1. Ti5SiN8 (F-43m), (001)-plane biaxial strain: -2%: PBEsol (remark: doubtful: the gap is so narrow that the bands may be inverted) hole effective mass mh* harmonically averaged over directions 0.540 m0
2. C (R-3): PBEsol VRH shear modulus G 499.0 GPa, E_VRH 1047 GPa, c11 1122 GPa, c12 34.07 GPa, c13 62.90 GPa [measured: C (diamond, Fd-3m): shear modulus = 536 GPa (isotropic-solid value), Young's modulus = 1000 GPa (298 K)]